compound & theory & remark & result \\
\hline
gas-phase reaction Ti(NMe2)3(OiPr) → Ti(NMe2)3(OH) + propene & ωB97M(2)//PBE0-D3(BJ) & not checked against measurements & ΔH‡ (298 K), one step 263.2 kJ mol⁻¹ \\
the gas-phase reaction Hf(OiPr)4 + NH3 → Hf(NH2)(OiPr)3 + iPrOH & ωB97M-V//PBE0-D3(BJ) & not checked against measurements; the saddle lies below the separated products; the barrier from the reactants' complex may be much higher & one-step enthalpic barrier at 298 K, measured from the isolated reactants 34.4 kJ mol⁻¹; one-step free-energy barrier at T = 298 K and p = 1 bar, measured from the isolated reactants 90 kJ mol⁻¹; one-step free-energy barrier at T = 500 K and p = 1 bar, measured from the isolated reactants 127 kJ mol⁻¹; one-step free-energy barrier at T = 700 K and p = 1 bar, measured from the isolated reactants 164 kJ mol⁻¹ \\
gas-phase reaction RuF3 + NH3 → RuF2(NH2) + HF & ωB97M-V//PBE0-D3(BJ) & not checked against measurements; the saddle lies below the separated products; the reactants first form a complex; the products need a change of spin; the barrier from the reactants' complex may be much higher & one-step enthalpic barrier at 298 K, measured from the isolated reactants -45.5 kJ mol⁻¹; one-step free-energy barrier at T = 298 K and p = 1 bar, measured from the isolated reactants 0.0 kJ mol⁻¹; one-step free-energy barrier at T = 500 K and p = 1 bar, measured from the isolated reactants 31 kJ mol⁻¹; one-step free-energy barrier at T = 700 K and p = 1 bar, measured from the isolated reactants 62 kJ mol⁻¹ \\
gas-phase abstraction Al(CH3CH(CH3)O)(CH3)2 + OH → Al(CH3CH(CH3)O)(CH2)(CH3) + H2O & r²SCAN-D4//ωB97X-D3(BJ) & the same calculation in ωB97M-V missed its lab check on activation energies; the saddle lies below the separated products & H(TS) − H(separated reactants) at 298 K on the doublet (S = 1/2) surface -125.3 kJ mol⁻¹ \\
gas-phase reaction Zr(NHtBu)(NMe2)3 → Zr(NH2)(NMe2)3 + Me2C=CH2 & r²SCAN-D4//PBE0-D3(BJ) & not checked against measurements & ΔH‡ (298 K), one step 269.0 kJ mol⁻¹ \\
gas-phase reaction MoO(OiPr)4 → Mo(O)H(OiPr)3 + Me2CO & PBE0-D3(BJ)//ωB97M-V & not checked against measurements & ΔH‡ (298 K), one step 168.4 kJ mol⁻¹ \\
bimolecular gas-phase abstraction step CH3 + RhCl(PF3)2 → CH3Cl + Rh(PF3)2 & ωB97M-V//ωB97X-D3(BJ) & this method missed its lab check on activation energies & H(TS) − H(separated reactants) at 298 K on the doublet (S = 1/2) surface 22.1 kJ mol⁻¹ \\
bimolecular gas-phase abstraction step H + InCl$_{3}$ → InCl$_{2}$ + HCl & PBE0-D3(BJ)//ωB97X-D3(BJ) & the same calculation in ωB97M-V missed its lab check on activation energies & H(TS) − H(separated reactants) at 298 K on the doublet (S = 1/2) surface -8.2 kJ mol⁻¹ \\